First-principles data

orthorhombic Ni₂Si(001)/γ-Sr₂GeSe₄(010) by r²SCAN+rVV10 with HSE06 band edges (remark: this method failed a lab check: a barrier's change between two metals on one substrate) → electron barrier height 0.701 eV, hole barrier height 1.93 eV
face-centered cubic Pt(100)/cubic CdSe(100) by r²SCAN+rVV10 with HSE06 band edges (remark: this method failed a lab check: a barrier's change between two metals on one substrate) → electron barrier height 0.505 eV, hole barrier height 0.885 eV [lab value: Pt on CdSe: Schottky barrier for electrons = 0.37 eV (300 K, n-type)]